Computed values

Within DFT-r2SCAN, orthorhombic Ni₅Mg₇Ca in Imm2 is found to have a formation energy of -0.1 eV/atom.
Within r2SCAN+rVV10 shifted to the HSE06 gap, Na2SrPbBr6 in R3 is found to have an ordinary-ray index of refraction at a wavelength of 589 nm of 1.92 and a c-axis refractive index at 589 nm of 1.89.
orthorhombic Ga₄Rh₅Cr in Pmmm was studied in DFT-r2SCAN, where its nearest-neighbour Rh–Ga distance equals 2.51 Å and its nearest-neighbour Cr–Rh distance equals 2.68 Å.
tetragonal PbLi₂GeS₄ in I4̄2m was studied in DFT-r2SCAN, where its effective hole mass parallel to the ab plane equals 0.55 m₀ and its hole effective mass along [001] equals 0.93 m₀.
cubic Pd₃Ge in Pm3̄m was studied in DFT-r2SCAN, where its nearest-neighbour Pd–Ge distance equals 2.75 Å and its nearest-neighbour Pd–Pd distance equals 2.75 Å.
Within r2SCAN+rVV10 shifted to the HSE06 gap, triclinic C₁₂H₅N₅O₂S₆ in P1̄ is found to have a n(0) of 2.41, a high-frequency relative permittivity of 5.83, a refractive index at 589 nm of 2.37, a birefringence in the long-wavelength limit of 0.440, an optical anisotropy Δn (589 nm) of 1.706 and a photon energy at which the direct absorption coefficient reaches 1 μm⁻¹ of 0.87 eV.
Within r2SCAN+rVV10, tetragonal UNa₄Se₅ in I4/m is found to have an energy separation between the two highest valence bands of 0.14 eV.
tetragonal BiInPd₂Ti₂ in I4̄2d was studied in DFT-r2SCAN, where its shear modulus equals 42.8 GPa, its Young's modulus equals 115 GPa, its negative ratio of transverse to axial strain equals 0.34, its crystallographic density Dx equals 8.63 g/cm³, its bulk modulus −V(∂P/∂V) equals 118 GPa and its elastic anisotropy (universal index) equals 0.16.